First-principles data

Crystal; Symmetry; System; Theory; Result
ZrTiO4; I-4m2; -; DFT-HSE06; atomic volume 12.8 Å³/atom
orthorhombic ordered Sb2Se0.5Te2.5; No. 44; neutral Se on the Te site (site 4 of 5), 30-atom cell, chemical potentials of the pure elements; DFT-PBEsol; formation energy E_f -0.01 eV
AgInZrTe3; P-1; -; DFT-PBEsol; "a-axis length 4.066 Å; length of lattice vector b 8.770 Å; cell length c 9.900 Å"
Cd3SSe2; P63mc; (10-10) surface, 11.0 Å film; DFT (LDA); conduction band minimum below the vacuum level 4.75 eV